Computed values

r2SCAN+rVV10 run on Cs3SiB11H2 (C2/m, monoclinic) finished: shear modulus = 29 GPa, Young's modulus = 74 GPa
r²SCAN run on NdIr2 (Fd-3m, cubic) finished: density = 15.70 g/cm³, energy above competing phases = -124 meV/atom, states at Fermi level = 0.40 per eV per atom